First-principles data

When copper substituting for hafnium in baddeleyite-type hafnium dioxide (charge -1, spin 1, about C1 symmetry, nucleus: O with 3 Hf at 2.11 to 2.21 Å and 1 Cu at 2.31 Å, 2.31 Å from the atom with the most spin) is calculated with hybrid DFT (HSE06) (remark: the ground state is unsure), the local p-channel spin population (PAW-sphere projection) is 0.052 electrons.
We ran hybrid DFT (HSE06) on Ge on N's site in beta-Si3N4 (space group P63/m) (charge 0, spin 1/2, on the N site with 3 Si at a mean 1.73 Å, about C3h symmetry, nucleus: N with 3 Si at 1.71 to 1.74 Å, 3.04 Å from the atom with the most spin, mean of 6 alike) (remark: this charge is never the stable one) and found that its local p-channel spin population (PAW-sphere projection) is 0.008 electrons.